Task: estimate the r²SCAN+D3(BJ) result for I$_8$BrCl$_3$ (space group No. 1) (remark: doubtful: it relaxed to a cell whose proportions differ from the given one's by over 8%).
Answer: average electronic part of the relative permittivity 5.979 and n$_{avg}$ (long-wavelength limit, mean over directions) 2.445

Q: What does r2SCAN give for LiAgInCl$_3$ (space group No. 44)?
A: The average electronic part of the relative permittivity is 4.055 and the n$_{avg}$ (long-wavelength limit, mean over directions) is 2.014.

Task: estimate the r2SCAN result for double perovskite strontium aluminum tantalate (space group No. 225).
Answer: average electronic part of the relative permittivity 4.016, n$_{avg}$ (long-wavelength limit, mean over directions) 2.004 and birefringence Δn (n$_e$ − n$_o$) 0.000

Task: estimate the r2SCAN result for Rb3Sc3Te4Se2 (space group C2/m).
Answer: average electronic part of the relative permittivity 6.496 and n$_{avg}$ (long-wavelength limit, mean over directions) 2.549

Q: What does r²SCAN+D4 give for Cs$_5$AuSOSe (space group No. 99)?
A: The average electronic part of the relative permittivity is 3.280, the n$_{avg}$ (long-wavelength limit, mean over directions) is 1.811 and the birefringence Δn (n$_e$ − n$_o$) is 0.120.

Q: What does PBEsol give for Mg$_8$Te$_7$O (space group No. 156) (remark: doubtful)?
A: The average electronic part of the relative permittivity is 6.408, the average κ$_L$ at room temperature is 2.131 W/(m·K), the κ$_L$ perpendicular to c at room temperature is 2.221 W/(m·K), the phonon thermal conductivity along the c-axis at room temperature is 1.953 W/(m·K), the mean κ$_{lat}$ of the monoisotopic crystal at room temperature is 2.162 W/(m·K) and the n$_{avg}$ (long-wavelength limit, mean over directions) is 2.531.

Q: What does PBEsol give for ZrSi$_3$C$_4$ (space group No. 115) (remark: doubtful)?
A: The average electronic part of the relative permittivity is 10.69 and the n$_{avg}$ (long-wavelength limit, mean over directions) is 3.269.

Task: estimate the SG4 result for FrYO$_2$ (space group No. 194).
Answer: average electronic part of the relative permittivity 4.473, n$_{avg}$ (long-wavelength limit, mean over directions) 2.115 and birefringence Δn (n$_e$ − n$_o$) -0.055

Q: What does PBEsol give for Ba$_2$Sr$_3$CaO$_6$ (space group No. 12)?
A: The average electronic part of the relative permittivity is 4.073 and the n$_{avg}$ (long-wavelength limit, mean over directions) is 2.018.

Task: estimate the PBEsol result for InAlSe2 (space group P-1) (remark: doubtful).
Answer: average electronic part of the relative permittivity 10.74 and n$_{avg}$ (long-wavelength limit, mean over directions) 3.278

Q: What does PBEsol give for HfZr$_3$N$_4$Se$_2$ (space group No. 8)?
A: The average electronic part of the relative permittivity is 10.62 and the n$_{avg}$ (long-wavelength limit, mean over directions) is 3.259.

Q: What does AM05 give for CaPbWO$_6$ (space group No. 149)?
A: The average electronic part of the relative permittivity is 5.410, the n$_{avg}$ (long-wavelength limit, mean over directions) is 2.326 and the birefringence Δn (n$_e$ − n$_o$) is -0.633.

Task: estimate the r2SCAN result for CaBiBO4 (space group C2/m).
Answer: average electronic part of the relative permittivity 3.857 and n$_{avg}$ (long-wavelength limit, mean over directions) 1.964

Task: estimate the r2SCAN result for HgGaAlTe2Se2 (space group C2).
Answer: average electronic part of the relative permittivity 7.901 and n$_{avg}$ (long-wavelength limit, mean over directions) 2.811

Q: What does r²SCAN+D3(BJ)-ATM give for BeAg2GeS4 (space group I-4)?
A: The average electronic part of the relative permittivity is 6.451 and the n$_{avg}$ (long-wavelength limit, mean over directions) is 2.540.

Task: estimate the PBEsol result for BaYCuS$_3$ (space group No. 63) ([001]–[010] shear strain: +1.12%) (remark: doubtful).
Answer: average electronic part of the relative permittivity 7.007 and n$_{avg}$ (long-wavelength limit, mean over directions) 2.647

Task: estimate the PBEsol result for Cs$_2$Na$_2$Mg$_4$Sb$_3$As (space group No. 107) (remark: doubtful).
Answer: average electronic part of the relative permittivity 8.235 and n$_{avg}$ (long-wavelength limit, mean over directions) 2.870

Task: estimate the HLE16 result for ScC$_3$O$_6$H$_3$ (space group No. 160) (same cell size and shape as YC$_3$O$_6$H$_3$).
Answer: average electronic part of the relative permittivity 3.228, n$_{avg}$ (long-wavelength limit, mean over directions) 1.796 and birefringence Δn (n$_e$ − n$_o$) -0.206

Q: What does HLE16 give for CsKRb$_2$Ag$_4$Te$_4$ (space group No. 107)?
A: The average electronic part of the relative permittivity is 4.556 and the n$_{avg}$ (long-wavelength limit, mean over directions) is 2.135.

Task: estimate the PBEsol result for rock-salt BaO (space group Fm-3m).
Answer: average electronic part of the relative permittivity 4.281, n$_{avg}$ (long-wavelength limit, mean over directions) 2.069 and birefringence Δn (n$_e$ − n$_o$) 0.000
When it is measured, the electronic permittivity is 4 (square of refractive index) and the refractive index is 1.98 (rock-salt, at 589 nm).

Q: What does PBEsol give for K$_2$MgCdAs$_2$ (space group No. 115) (remark: doubtful)?
A: The average electronic part of the relative permittivity is 9.332 and the n$_{avg}$ (long-wavelength limit, mean over directions) is 3.055.

Task: estimate the PBEsol result for YAgSeS (space group No. 156) (2/2 superlattice).
Answer: average electronic part of the relative permittivity 8.091, n$_{avg}$ (long-wavelength limit, mean over directions) 2.844 and birefringence Δn (n$_e$ − n$_o$) -0.066

Task: estimate the AK13 result for KYLuF7 (space group Amm2).
Answer: average electronic part of the relative permittivity 1.983 and n$_{avg}$ (long-wavelength limit, mean over directions) 1.408

Q: What does PBEsol+D3(BJ) give for Na$_6$OTe$_2$ (space group No. 164)?
A: The average electronic part of the relative permittivity is 5.082, the n$_{avg}$ (long-wavelength limit, mean over directions) is 2.254 and the birefringence Δn (n$_e$ − n$_o$) is 0.045.